Task: estimate the r2SCAN meta-GGA result for an O atom (bonded to 2 In, 1 Ga and 1 Zn; 3.47 Å from the defect) at an O vacancy (charge +2; the missing O was bonded to 1 In and 3 Zn; nearest metals Zn at 2.0 Å, Zn at 2.1 Å, In at 2.3 Å, Zn at 2.6 Å and In at 3.2 Å) in amorphous form of InGaZnO₄ (remark: such values missed their lab check; a learned potential made the glass).
Answer: ¹⁷O NMR quadrupolar coupling parameter C_Q -1.51 MHz and EFG asymmetry parameter η 0.60

Q: What does DD-PBE0 on HSE06 geometries give for the C_Si defect in low quartz (O₂Si) (charge +1, spin 1/2, about C1 symmetry, nucleus: Si with 4 O at 1.61 to 1.62 Å, 4.15 Å from the atom with the most spin)?
A: The local spin population from Voronoi analysis is 0.000 electrons.